Computed values

AlAgY in Imm2, No. 44; HSE06; frequency of the lowest Γ-point optical mode (negative values denote imaginary frequencies) 63.88 cm-1